DFT results

| compound | symmetry | method | dNN(Sc–Sc) [angstrom] | nearest-neighbour Sc–Mg distance [angstrom] |
|---|---|---|---|---|
| intermetallic Sc3Mg2 | R-3m, No. 166 | DFT (r2SCAN) | 3.20 | 3.23 |